* trigonal Al2Ga3InN6 (space group P31m), substitutional carbon impurity at the nitrogen site (next to 1 Al and 3 Ga), 1 out of 18: DFT-PBEsol substitution energy 4.00 eV
* LiNbO2 (space group P63/mmc), W substituting for Nb, 1 in 8: PET-MAD-S 1.6+D3(BJ) (machine-learned potential) substitution energy 2.43 eV